According to r²SCAN, Ba$_2$Sr$_2$Ga$_3$ intermetallic (No. 12) has a plasma frequency of 2.84 eV, an RMS Fermi velocity of 4.38 ×10⁵ m/s, a bulk resistivity × electron mean free path of 28.9 ×10⁻¹⁶ Ω m², a min. plasma freq. of 1.55 eV, a maximum plasma frequency of 4.08 eV and a resistivity–mean free path product along the best axis of 14.7 ×10⁻¹⁶ Ω m². According to r²SCAN, MgAlCrS4 (Imma) has an Al–S nearest-neighbor distance of 2.24 Å, a Cr–S nearest-neighbor distance of 2.42 Å and a Mg–S nearest-neighbor distance of 2.50 Å. At the r2SCAN+rVV10 level, RbK2InSb2 (Ibam) shows an In–Sb nearest-neighbor distance of 2.91 Å, a K–Sb nearest-neighbor distance of 3.48 Å and a Rb–Sb nearest-neighbor distance of 3.66 Å. At the r²SCAN level, YPdSn3 (I4mm) shows a Fermi-level density of states g(E$_F$) in the presence of SOC of 0.27 per eV per atom. According to r²SCAN, the scandium iron boride ScFe$_2$B$_2$ (No. 139) has a V$_{zz}$(Sc) of -2.50 ×10²¹ V/m², an EFG asymmetry parameter η at the Sc site of 0.00, a Sc NQCC (absolute value) of 13.3 MHz, a highest Sc NQR frequency of 2.84 MHz, a V$_{zz}$(Fe) of -0.73 ×10²¹ V/m² and an EFG asymmetry parameter η at the Fe site of 0.00. According to r2SCAN+rVV10, AgCuPSe$_4$ (No. 82) has a calculated band gap E$_g$ of 0.00 eV. At the r²SCAN level, Ag$_8$InGa$_2$ intermetallic (No. 12) shows an elastic constant C$_{44}$ of 41.8 GPa, an elastic constant C$_{55}$ of 11.6 GPa, an elastic constant C$_{66}$ of 38.8 GPa, an elastic constant C$_{15}$ of -7.7 GPa, an elastic constant C$_{25}$ of -2.1 GPa and an elastic constant C$_{35}$ of 9.2 GPa. According to HSE06, La2NiPt3Sb4 (P-4m2) has a calculated E$_{gap}$ with SO coupling of 0.00 eV.